First-principles data

Q: What does r2SCAN give for ErCu₄Cd [F-43m] (remark: 4f moments left out)?
A: The total magnetic moment per atom is 0.00 μB/atom.

Task: estimate the r2SCAN+rVV10 result for Sc₃Pt₂ [I4/mmm].
Answer: total magnetic moment per atom 0.29 μB/atom

Q: What does r2SCAN+rVV10 give for NaCu₄As₂ [R-3m]?
A: The total magnetic moment per atom is 0.00 μB/atom.

Task: estimate the r2SCAN result for In₂Ta₃Cl₉ [C2/m].
Answer: total magnetic moment per atom 0.00 μB/atom

Q: What does r2SCAN+rVV10 give for ZrAsTe [Immm]?
A: The total magnetic moment per atom is 0.00 μB/atom.

Q: What does r2SCAN+rVV10 give for β-AgGaO₂?
A: The total magnetic moment per atom is 0.00 μB/atom.

Q: What does r2SCAN+U give for PbNi2V2O8 [I41cd]?
A: The total magnetic moment per atom is 0.00 μB/atom.

Task: estimate the r2SCAN result for GdTa₃O₉ [P2₁/m] (remark: the magnetic order is undecided).
Answer: total magnetic moment per atom 0.00 μB/atom